Simulation summary

| Formula | Space group | Method | net magnetization [μ_B/atom] |
|---|---|---|---|
| CoIO4 | #62 | r²SCAN | 0.00 |